Mn3Pt3SbP2 (P-6)
functional: MACE-MPA-0 (machine-learned potential)
remark: without LO-TO splitting
maximum zone-center phonon frequency (no LO-TO splitting): 331 cm^-1

Pt2NCl (P-4m2, tetragonal)
functional: MACE-MPA-0 (machine-learned potential)
remark: without LO-TO splitting
maximum zone-center phonon frequency (no LO-TO splitting): 481 cm^-1

PtS2, sheet, +4.8% biaxial strain in its plane
functional: GFN1-xTB (tight binding)
remark: without LO-TO splitting
maximum zone-center phonon frequency (no LO-TO splitting): 303 cm^-1

SrPbTi2O6 (Pmm2, orthorhombic), sheared by +4.5% between the [001] and [100] axes
functional: DFT-PBEsol
remark: without LO-TO splitting
maximum zone-center phonon frequency (no LO-TO splitting): 716 cm^-1

Cu3Au3Sn2 (Amm2, orthorhombic)
functional: PET-OMat-S (machine-learned potential)
remark: without LO-TO splitting
maximum zone-center phonon frequency (no LO-TO splitting): 172 cm^-1

GeSi2 (P-3m1, trigonal), [1-100] axis strained uniaxially by -2.4%
functional: Tersoff (force field)
remark: without LO-TO splitting
maximum zone-center phonon frequency (no LO-TO splitting): 525 cm^-1

MnFeCo3Ni3 (P-4m2, tetragonal)
functional: MEAM (force field)
remark: without LO-TO splitting
maximum zone-center phonon frequency (no LO-TO splitting): 298 cm^-1

RbTlBi2O4 (C2, monoclinic)
functional: SevenNet-0+D3(BJ) (machine-learned potential)
remark: without LO-TO splitting
maximum zone-center phonon frequency (no LO-TO splitting): 523 cm^-1